Calculated properties

Cu3AgNb4O12 (P1) by r²SCAN → energy of mixing from CuNbO3 and AgNbO3 in the P21/c structure 18.41 meV/atom